Computed values

CHF3 on defective single-layer MoS2 (unsupported), with 1 in 16 S sites of the top S layer vacant, molecular adsorption, coverage 0.72 nm⁻² by r2SCAN+rVV10 => minimum nonbonded H(ads)···S(surf) distance 3.10 Å, largest change in C-F bond length on adsorption 0.006 Å, largest change in C-H bond length on adsorption 0.001 Å